Formula  Case  Functional  Remark  Average bond length for the stretching mode [Å]
hydroxylated α-cristobalite SiO2(101) (single silanols, 4.9 OH/nm²)  band of the O-H stretch of OH bonded to Al (one mode per cell) at the reacting site after the step Al-O-H* + HfCl4 → Al-O-HfCl3* + HCl (earlier: AlMe3 monomer binds at O-H and loses Me as CH4, then H2O replaces the grafted group's Me with OH, releasing CH4 (twice)), cell area 1.6 nm²  rev-vdW-DF2  the product may have lower forms  0.967
bare TiN(100)  band of the Ti-O stretch of O bonded to Mo and Ti (mixed with the Mo-O stretch of O bonded to Mo and Ti; the higher in wavenumber of 2 such; one mode per cell) at the reacting site after the step MoO2Cl2 → MoO2Cl* + Cl*, 1.2 nm² cell  PBEsol  the product may have lower forms  1.974